crystal & case & functional & remark & minimum removal energy over the sites sampled, any ligands coming from the surface [eV] \\
\hline
initially bare Si0.5Ge0.5(100), with buckled dimers (p(2×2)), after adsorbing 8.2 Br per nm² & removal of one surface atom as SiBr2(g), 1.23 nm² cell & r2SCAN+rVV10 & not checked against measurements; a rebuilt layer, which a real surface needn't reach; an upper bound; one random arrangement of the alloy & 3.03 \\